Simulation summary

* delta-TiN, palladium dopant on a titanium site, 1 in 27: r2SCAN+SOC (remark: doubtful: it includes the strain energy of another functional's geometry) ΔE_sub 6.17 eV
* SrLuCuSe3 (Cmcm), Zr substituting for Lu, 1 in 6: optB88-vdW (remark: doubtful: the moment doesn't fit the electron count, so bands are partly filled on this k-mesh) M_tot per cell 0.829 μB, largest atomic spin magnetic moment 0.560 μB